First-principles data

Within DFT-r2SCAN, Sr<sub>2</sub>Pt<sub>3</sub>Cu in #166 is found to have a V/N of 19 Å³/atom.
Within r2SCAN+rVV10, RbY5Se8 in C2/m is found to have a V/N of 30 Å³/atom.